Calculated properties

amorphous Al2O3 with 7.2 F atoms/nm², C atom (bonded to 3 F and C; one of 2 alike) of intact adsorbed hexafluoroacetylacetone (enol), coverage 0.90 per nm² by r2SCAN on r2SCAN+rVV10 geometries (remark: one small patch, and a learned potential made the glass; the surface is metastable, as it has a lower form) → net Bader charge of the carbon atom in the ground state 1.90 e, final-state Bader charge of C, including the core-hole charge 0.92 e, adsorbate Bader electron gain in the core-hole state (overstates charge transfer) 0.09
hydroxylated monoclinic HfO2(-111), with 2.3 terminal OH, 2.3 bridging OH and 2.3 H2O per nm², C atom (in C2H6Ga; bonded to 3 H and Ga; one of 2 alike) of the adsorbed product of the step O-H* + GaMe3 → O-GaMe2* + CH4, coverage 0.76 per nm² by r2SCAN on r2SCAN+rVV10 geometries (remark: the product may have lower forms) → net Bader charge of the carbon atom in the ground state -0.39 e, final-state Bader charge of C, including the core-hole charge -1.19 e, adsorbate Bader electron gain in the core-hole state (overstates charge transfer) 0.13, initial-state C 1s CLS range over like atoms (max − min) 0.21 eV